Calculated properties

At the DFT (r2SCAN) level, cubic MgO (magnesium oxide) in Fm3̄m (in shear on (110) along [001], other stresses relaxed) shows a G (small strain) of 159 GPa. According to DFT (r2SCAN), hexagonal TaN (tantalum nitride) in P6̄m2 (WC-type structure, in shear on (11-22) along [-1-123], other stresses relaxed) has a G (small strain) of 300 GPa.